According to PBE0-D3(BJ)//ωB97X-D3(BJ), the B(GeH3)Cl⁺ + Cl + 2e⁻ channel in electron ionization of gaseous B(GeH3)Cl2 (remark: not checked against measurements) has a thermochemical reaction threshold ΔE(0 K) of 11.97 eV.